First-principles data

PBE predicts that CdZnGe2O6 (R3) (on the lattice of CdZnSn2O6) has a theoretical bandgap energy of 0.94 eV.

optB88-vdW predicts that ordered Zr0.5Ti0.5C (Pmmn) has a theoretical bandgap energy of 0.00 eV.

r2SCAN+D3(BJ) predicts that HgSnF6 (P4/mmm) has a theoretical bandgap energy of 0.00 eV.

HSE06@PBE gives H4NF (P63mc) (+6.75% shear strain between [1-100] and [0001]) a theoretical bandgap energy of 7.97 eV.